Calculated properties

LaScNi2 (space group Amm2) by DFT-r2SCAN => Ni 3d orbital occupancy per atom 8.9, occupied Ni 3d band center relative to the Fermi level -1.88 eV
cubic Ni1 Si1 V6 (space group Pm$\bar{3}$, cubic) by DFT-r2SCAN => ħω_p 3.19 eV, square root of the mean-square Fermi velocity 2.09 ×10⁵ m/s, ρλ 11.1 ×10⁻¹⁶ Ω m², transport spin polarization P$_{t}$ -10 %